Q: What does LAK + defect scattering theory give for the Pt$_\text{i}$ defect in trigonal Pt$_2$Al$_3$ (P-3m1) (remark: not checked against measurements; spin-orbit coupling would change it)?
A: The Tr(Δρ$_0$)/(3c) (c → 0) is 18.0 μΩ cm per at.%.